Ga4As3P (P-43m)
functional: r²SCAN
density: 5.029 g/cm³
mean distance to the nearest neighbour: 2.408 Å
lattice constant a: 5.610 Å
mean distance from the P site to its 4 nearest neighbours: 2.386 Å

IrPt4Ni3 (I4/mmm)
functional: r²SCAN
density: 17.62 g/cm³
mean distance to the nearest neighbour: 2.639 Å
lattice constant a: 3.824 Å
lattice constant c: 14.81 Å
mean distance from the Ir site to its 12 nearest neighbours: 2.701 Å

BaAgNiAl5 (Imm2)
functional: r²SCAN
density: 4.685 g/cm³
mean distance to the nearest neighbour: 2.563 Å
lattice constant a: 4.151 Å
lattice constant b: 7.357 Å
lattice constant c: 10.19 Å
mean distance from the Ag site to its 7 nearest neighbours: 2.622 Å

Pd6SiSb (P4/mmm)
functional: GGA-PBEsol
density: 10.99 g/cm³
mean distance to the nearest neighbour: 2.704 Å
lattice constant a: 3.916 Å
lattice constant c: 7.768 Å
mean distance from the Pd site to its 12 nearest neighbours: 2.762 Å

SnGeO3 (P-31m)
functional: r2SCAN+rVV10
density: 6.098 g/cm³
mean distance to the nearest neighbour: 2.023 Å
lattice constant a: 5.546 Å
lattice constant c: 4.893 Å
mean distance from the O site to its first shell of neighbours: 2.006 Å

Sr3Ni2O5 (Immm)
functional: r²SCAN
density: 5.599 g/cm³
mean distance to the nearest neighbour: 2.100 Å
lattice constant a: 3.557 Å
lattice constant b: 3.787 Å
lattice constant c: 20.27 Å
mean distance from the Ni site to its 4 nearest neighbours: 1.910 Å

LaYIn2O6 (P4/mmm)
functional: r²SCAN
density: 6.597 g/cm³
mean distance to the nearest neighbour: 2.221 Å
lattice constant a: 4.115 Å
lattice constant c: 8.227 Å
mean distance from the In site to its 6 nearest neighbours: 2.057 Å

NbTaSi3C5 (P3m1)
functional: GGA-PBEsol
density: 5.907 g/cm³
mean distance to the nearest neighbour: 1.947 Å
lattice constant a: 3.168 Å
lattice constant c: 13.53 Å
mean distance from the Ta site to its 4 nearest neighbours: 2.057 Å